Calculated properties

α-cristobalite SiO2(101) with 4.9 single silanols per nm², band of the torsion of OH bonded to Si (one mode per cell) at the reacting site after the step Ge-O-H* + HfCl4 → Ge-O-HfCl3* + HCl (earlier: GeCl4 binds at O-H and loses Cl as HCl, then H2O replaces the grafted group's Cl with OH, releasing HCl (three times)), 1.6 nm² cell / PBEsol (remark: such values missed their lab check in r2SCAN+rVV10; the product may have lower forms; less sure, as it couples to atoms that were held) / harmonic frequency ω 594 cm⁻¹